First-principles data

Within RPBE//r2SCAN+rVV10, the reaction GaMe3 → GaMe2* + Me* (dissociative adsorption) on bare TiN(100) (1.16 nm² cell) (remark: r2SCAN+rVV10 missed its lab check on barriers; its electronic state is in doubt; the saddle may be that of another motion) is found to have an activation barrier from the adsorbed state of 1.28 eV, a relative energy of the transition state (zero = separated reactants) of 1.40 eV, an activation energy for the back reaction of 0.64 eV and a maximum uphill energy along the reaction pathway, from any state to any later one of 1.40 eV.